Sc3Pd2Ag in P4/mmm / mBEEF / E_form -0.81 eV/atom